Calculated properties

At the r²SCAN+rVV10 level, CdMg₃RbSb₃ (Pmm2) shows a hole effective mass along the c axis of 0.40 m_0, an effective hole mass parallel to a of 1.0 m_0 and a m*h,b of 1.1 m_0. At the r2SCAN level, AlKO₆Ti₂ (C2/c) shows a hole effective mass perpendicular to the bc plane of 2.2 m_0, a m*h,b of 6.3 m_0 and a hole effective mass along the c axis of 7.4 m_0.